Computed values

Within PBE+D3(BJ), VAsBr (P3m1) is found to have a V/N of 19.5 Å³ per atom.